formula & space group & system & method & result \\
\hline
Na₂BrCl(110) surface & #123 & 5.8 Å film & DFT-PBEsol & calculated band gap 4.7 eV \\
1T-hafnium disulfide & - & nanosheet, 2 layers & rev-vdW-DF2 & mean electron mass 0.42 electron masses \\